Calculated properties

| Crystal | Case | Theory | Remark | Result |
|---|---|---|---|---|
| bare Mo(110) | MoO2Cl2 adsorbed on a full inhibitor layer of 1,3-dimethylimidazol-2-ylidene (bound by IMe → C5H7N2* + ½ H2; 2.6 per nm²), less one molecule per cell,, 1.54 nm² cell, gas at 10 Pa | transition-state theory on r2SCAN+rVV10 | not checked against measurements; its electronic state is in doubt; with estimated vibrations | log10(θ) at adsorption-desorption equilibrium for the intact molecule, 400 °C, reactions ignored 0.0 |
| OH-terminated amorphous SiO2 (4.1 OH nm⁻²) | bis(ethylbenzene)molybdenum adsorbed on a full inhibitor layer of (dimethylamino)trimethylsilane (bound by SiMe3(NMe2) + H* → SiC3H9* + C2H7N; 2.8 per nm²), less one molecule per cell,, 1.45 nm² surface unit cell, gas-phase pressure of 10 Pa | transition-state theory on HSE06-D3(BJ)//r2SCAN+rVV10 | not checked against measurements; one patch of a glass that a learned potential made; the slab has a lower form; with estimated vibrations | log10(θ) at adsorption-desorption equilibrium for the intact molecule, 250 °C, reactions ignored -6.4 |
| OH-terminated amorphous Ta2O5 (4.7 OH nm⁻²) | tetraisopropoxohafnium adsorbed, 1.27 nm² surface unit cell, gas-phase pressure of 10 Pa | transition-state theory on ωB97M-V//r2SCAN+rVV10 | not checked against measurements; one patch of a glass that a learned potential made; the adsorbed molecule has a nearly broken bond; the slab has a lower form | log10(θ) at adsorption-desorption equilibrium for the intact molecule, 250 °C, reactions ignored 0.0 |
| OH-terminated amorphous Al2O3 (7.2 OH nm⁻²) | WCl5 adsorbed, 1.11 nm² surface unit cell, gas-phase pressure of 10 Pa | transition-state theory on ωB97M-V//r2SCAN+rVV10 | not checked against measurements; includes a surface proton's move; one patch of a glass that a learned potential made; the adsorbed molecule has a nearly broken bond; the slab has a lower form | log10(θ) at adsorption-desorption equilibrium for the intact molecule, 250 °C, reactions ignored 0.0 |
| a-TiO2 (OH coverage 4.1 nm⁻²) after O-H(surf) + Ru(PhEt)(Et-chd)(g) → O-Ru(PhEt)(Et-chd·H)(surf) | H2 adsorbed, 1.46 nm² surface unit cell, gas-phase pressure of 10 Pa | transition-state theory on HSE06-D3(BJ)//r2SCAN+rVV10 | not checked against measurements; one patch of a glass that a learned potential made; the precursor's own reaction is doubtful | log10(θ) at adsorption-desorption equilibrium for the intact molecule, 250 °C, reactions ignored -7.1 |
| amorphous HfO2 with 6.7 OH per nm² | bis(cyclopentadienyl)dimethylhafnium adsorbed on a full inhibitor layer of butanethiol (bound by BuSH + OH* → C4H9S* + H2O; 3.3 per nm²), 1.19 nm² cell, gas at 10 Pa | transition-state theory on HSE06-D3(BJ)//r2SCAN+rVV10 | not checked against measurements; one patch of a glass that a learned potential made; with estimated vibrations | log10(θ) at adsorption-desorption equilibrium for the intact molecule, 250 °C, reactions ignored -7.6 |
| NH2/NH-terminated amorphous Si3N4 (4.3 NH2/nm², 4.3 NH/nm²) | bis(cyclopentadienyl)ruthenium adsorbed on a full inhibitor layer of acetic acid (bound by AcOH + NH2* → C2H3O2* + NH3; 4.3 per nm²), 1.16 nm² surface unit cell, gas-phase pressure of 10 Pa | transition-state theory on r2SCAN+rVV10 | not checked against measurements; one patch of a glass that a learned potential made; the slab has a lower form; with estimated vibrations | log10(θ) at adsorption-desorption equilibrium for the intact molecule, 250 °C, reactions ignored -5.9 |
| bare W(110) | HfI4 adsorbed on a full inhibitor layer of aniline (bound by aniline → C6H6N* + ½ H2; 2.0 per nm²), 1.48 nm² cell, gas at 10 Pa | transition-state theory on r2SCAN+rVV10 | not checked against measurements; the inhibitors move aside, over an unknown barrier; with estimated vibrations | log10(θ) at adsorption-desorption equilibrium for the intact molecule, 250 °C, reactions ignored 0.0 |
| hydroxylated m-ZrO2(-111) with 4.5 × 10¹⁴ bridging OH/cm² | bis(ethylcyclopentadienyl)ruthenium adsorbed on a full inhibitor layer of 3-hexyne (bound by hexyne + H* → C6H11*; 3.0 per nm²), 1.33 nm² surface unit cell, gas-phase pressure of 10 Pa | transition-state theory on r2SCAN+rVV10 | not checked against measurements; with estimated vibrations | log10(θ) at adsorption-desorption equilibrium for the intact molecule, 250 °C, reactions ignored -8.7 |
| amorphous MoO3 with 4.1 OH per nm² (a model of molybdenum's native oxide) | MoOF4 adsorbed, 1.46 nm² cell, gas at 10 Pa | transition-state theory on HSE06-D3(BJ)//r2SCAN+rVV10 | not checked against measurements; one patch of a glass that a learned potential made | log10(θ) at adsorption-desorption equilibrium for the intact molecule, 250 °C, reactions ignored -5.5 |
| bare Ru(0001) surface | bis(ethylcyclopentadienyl)ruthenium adsorbed on a full inhibitor layer of diethyl disulfide (bound by Et2S2 → 2 C2H5S*; 2.5 per nm²), 1.57 nm² surface unit cell, gas-phase pressure of 10 Pa | transition-state theory on rev-vdW-DF2//r2SCAN+rVV10 | not checked against measurements; with estimated vibrations | log10(θ) at adsorption-desorption equilibrium for the intact molecule, 250 °C, reactions ignored -10.4 |
| a-Si2N2O surface with 1.7 NH2 nm⁻², 3.4 OH nm⁻² and 3.4 NH nm⁻² | B2H6 adsorbed, 1.18 nm² surface unit cell, gas-phase pressure of 10 Pa | transition-state theory on optB88-vdW//r2SCAN+rVV10 | not checked against measurements; one patch of a glass that a learned potential made; the slab has a lower form | log10(θ) at adsorption-desorption equilibrium for the intact molecule, 250 °C, reactions ignored -7.0 |
| TiN(100) (clean surface) | MoO2Cl2 adsorbed on a full inhibitor layer of CF3COOH (bound by CF3COOH → C2O2F3* + ½ H2; 5.6 per nm²), 1.78 nm² surface unit cell, gas-phase pressure of 10 Pa | transition-state theory on optB88-vdW//r2SCAN+rVV10 | not checked against measurements; with estimated vibrations | log10(θ) at adsorption-desorption equilibrium for the intact molecule, 400 °C, reactions ignored -10.7 |
| bare Cu(111) | RuO4 adsorbed on a full inhibitor layer of diethyl sulfide (bound by Et2S → C4H9S* + ½ H2; 2.7 per nm²), less one molecule per cell,, 1.48 nm² cell, gas at 10 Pa | transition-state theory on optB88-vdW//r2SCAN+rVV10 | not checked against measurements; with estimated vibrations | log10(θ) at adsorption-desorption equilibrium for the intact molecule, 250 °C, reactions ignored 0.0 |
| clean C54-TiSi2(001) surface | tricarbonyl(trimethylenemethane)ruthenium adsorbed on a full inhibitor layer of (dimethylamino)trimethylsilane (bound by SiMe3(NMe2) → SiC3H9* + C2H6N*; 1.3 per nm²), 1.57 nm² surface unit cell, gas-phase pressure of 10 Pa | transition-state theory on rev-vdW-DF2//r2SCAN+rVV10 | not checked against measurements; the slab has a lower form; with estimated vibrations | log10(θ) at adsorption-desorption equilibrium for the intact molecule, 250 °C, reactions ignored -9.9 |
| amorphous WO3 surface bearing 4.1 OH groups per square nanometer, a model of the native oxide on W metal | tetrakis(dimethylamido)hafnium adsorbed on a full inhibitor layer of (dimethylamino)trimethylsilane (bound by SiMe3(NMe2) + H* → SiC3H9* + C2H7N; 2.7 per nm²), less one molecule per cell,, 1.46 nm² surface unit cell, gas-phase pressure of 10 Pa | transition-state theory on optB88-vdW//r2SCAN+rVV10 | not checked against measurements; one patch of a glass that a learned potential made; with estimated vibrations | log10(θ) at adsorption-desorption equilibrium for the intact molecule, 250 °C, reactions ignored -6.1 |